First-principles data

Within DFT-HSE06, CdCo2P2 (space group I4/mmm) is found to have a bulk modulus of 179 GPa.